At the r2SCAN meta-GGA level, Ti3VSi2Ge2 in Pmmm shows a minimum optical phonon frequency ω_min at the Γ point (imaginary modes negative) of 59.88 cm-1. According to PBE+D3(BJ), WMoS2Se2 in P3m1 ((0001)-plane biaxial strain: +2%, cell clamped out of plane) has a minimum optical phonon frequency ω_min at the Γ point (imaginary modes negative) of 17.21 cm-1. At the PET-OMat-S (machine-learned potential) level, GeSn2N4 in P2_1/m shows a minimum optical phonon frequency ω_min at the Γ point (imaginary modes negative) of -99.53 cm-1. According to vdW-DF2, AlCu in P-6m2 ((0001) in-plane biaxial strain of +0.8%) has a minimum optical phonon frequency ω_min at the Γ point (imaginary modes negative) of 143.2 cm-1.